Calculated properties

| Compound | System | Method | Remark | Vacuum-level shift on going from the negatively to the positively polarised face [eV] |
|---|---|---|---|---|
| free-standing (001) slab of polar orthorhombic (Pca21) ZrO2 with 2 cation layers | top and bottom surfaces each with 2 adsorbed H2O per 27 Å² cell, polar direction c | PBEsol on r2SCAN+rVV10 geometries | not checked against measurements; it may have no barrier to the lower form; sensitive to the arrangement of H; only metastable | -0.20 |